DFT results

| compound | symmetry | system | theory | remark | result |
|---|---|---|---|---|---|
| HfO2 | Pca21 | Ti on Hf's site, charge -2, spin 1, about C1 symmetry, nucleus: Hf with 7 O at 2.06 to 2.23 Å, 3.38 Å from the atom with the most spin | PBEsol on HSE06 geometries | the electron may be partly the host's own | Voronoi spin population of the atom 0.023 electrons |
| 4H-SiC | - | carbon antisite on the silicon site paired with a vanadium substitutional on silicon, 4H polytype, charge -1, spin 1, on the quasi-cubic site of Si and the quasi-cubic site of Si, about C1 symmetry, nucleus: Si with 4 C at 1.83 to 1.90 Å, 3.13 Å from the atom with the most spin | HSE06 | - | Voronoi spin population of the atom 0.010 electrons; s-orbital spin population in the atom's PAW sphere 0.004 electrons; p-projected spin magnetization within the atom's PAW sphere 0.005 electrons; atomic d spin population ρd (PAW sphere) -0.001 electrons |